DFT results

crystal & symmetry & theory & result & experimental value \\
\hline
ThPtPb & F$\bar{4}$3m, No. 216 & r2SCAN meta-GGA & mass density 13.04 g/cm³; decomposition energy (negative if stable) -72 meV/atom; atomization energy per atom 5.83 eV/atom & - \\
tetragonal TlSe & - & r2SCAN meta-GGA & mass density 8.01 g/cm³; decomposition energy (negative if stable) -14 meV/atom; atomization energy per atom 2.68 eV/atom & density 8.2 g/cm³ (tetragonal) \\
Ni$_{2}$Sb$_{3}$Te & P2$_{1}$, No. 4 & r2SCAN meta-GGA & mass density 8.11 g/cm³; decomposition energy (negative if stable) 41 meV/atom; atomization energy per atom 3.38 eV/atom; DOS at E$_{F}$ 0.43 per eV per atom & - \\
Dy3Cu4Ge4 & Immm & GGA-PBE & mass density 8.78 g/cm³; decomposition energy (negative if stable) -30 meV/atom; DOS at E$_{F}$ 0.21 per eV per atom & - \\